{"formula": "Rb2CrO4 (dirubidium chromate)", "sg": "P-3m1", "xc": "r2SCAN", "net spin moment [μB/atom]": 0.00}
{"formula": "Na-Y-Pb compound NaYPb", "sg": "F-43m", "xc": "r2SCAN", "volume [A^3/atom]": 32.4}